First-principles data

We ran r2SCAN-L on Bi substituting for W in WP2 (Cmc21) (1 in 12) (remark: doubtful: it includes the strain energy of another functional's geometry) and found that its ΔE_sub is 4.90 eV.